Calculated properties

Formula & Case & Theory & Remark & ⁷¹Ga C_Q [MHz] \\
\hline
low-density a-InGaZnO4 (ρ = 5.24 g/cm³) & Ga atom (bonded to 4 O at 1.79 to 1.91 Å), no defects, quench #8 & HSE06 on r²SCAN geometries & such values missed their lab check; a learned potential made the glass & -23.0 \\